Q: What does r2SCAN give for AlCrNiTi (space group F-43m)?
A: The volume is 14.0 Å³ per atom.

Task: estimate the PBEsol result for Co4ScZr (space group F-43m).
Answer: volume 12.9 Å³ per atom

Task: estimate the N12 result for CdCl3 (space group C2) (remark: doubtful: it relaxed to a cell whose proportions differ from the given one's by over 8%).
Answer: volume 41.8 Å³ per atom

Q: What does r2SCAN give for AuCs3K2Sb2 (space group R-3m) (biaxial ε_∥ = -1.2%, (0001) plane)?
A: The volume is 40.5 Å³ per atom.

Q: What does PBEsol give for Cu3GaSr (space group I4mm)?
A: The volume is 17.7 Å³ per atom.

Task: estimate the r2SCAN result for CdS2SeZn2 (space group Imm2).
Answer: volume 22.3 Å³ per atom

Q: What does PBEsol give for BeS4Zn3 (space group P-4m2)?
A: The volume is 17.9 Å³ per atom.

Q: What does r2SCAN give for Br2CaZn (space group R-3m) (remark: doubtful: two programs disagree under PBEsol)?
A: The volume is 37.3 Å³ per atom.

Q: What does PBEsol give for Ni2TaTi3 (space group Fmm2)?
A: The volume is 14.5 Å³ per atom.

Q: What does r²SCAN+D3(BJ) give for Cs5CuSb2 (space group R-3m)?
A: The volume is 43.5 Å³ per atom.

Q: What does HSE06 give for Sr3Cu2O5 (space group Immm)?
A: The volume is 14.0 Å³ per atom.

Q: What does SevenNet-0 (machine-learned potential) give for CuOSc2 (space group R3m) (biaxial ε_∥ = +3%, (0001) plane)?
A: The volume is 14.5 Å³ per atom.

Q: What does r²SCAN+D3(BJ)-ATM give for CsKRbBiF6 (space group R3)?
A: The volume is 21.2 Å³ per atom.

Task: estimate the LDA result for Be2SSe (space group P-4m2) (pressure: 8 GPa).
Answer: volume 14.0 Å³ per atom

Q: What does MACE-MPA-0 (machine-learned potential) give for Sr2Ga2Al (space group Immm) (remark: doubtful: it relaxed to a cell whose proportions differ from the given one's by over 8%)?
A: The volume is 27.9 Å³ per atom.

Q: What does PBEsol give for CaAs2O6 (space group P-31m)?
A: The volume is 11.6 Å³ per atom.